DFT results

- BaSm2O4 (Pnma): DFT (r2SCAN) bulk modulus B 113 GPa
- 1T-silicon ditelluride, (0001) facet: r2SCAN+rVV10 specific surface energy 0.16 J/m²